Computed values

formula; symmetry; theory; 450 nm reflectance [%]; 550 nm reflectance [%]; 633 nm reflectance [%]; 650 nm reflectance [%]
orthorhombic Ba3Ge2Sb2; Immm, orthorhombic; r2SCAN+rVV10; 37; 34; 34; 35
tetragonal Cu2Rh5La2Sb; P4/mbm, tetragonal; r2SCAN; 48; 52; 51; 52
tetragonal GaPd14Mg; P4/mmm, tetragonal; r2SCAN; 61; 66; 69; 69
Pd2Au2In; C2/m; r2SCAN; 48; 55; 59; 60
hexagonal In3Sr; P63/mmc, hexagonal; r2SCAN; 63; 71; 73; 73
orthorhombic RhCe; Cmcm, orthorhombic; r2SCAN; 57; 53; 53; 52
Nb5Rh4Pd; P4/mmm; r2SCAN; 59; 64; 62; 62
orthorhombic In3Au4Ca2; Cmce, orthorhombic; r2SCAN; 69; 73; 75; 75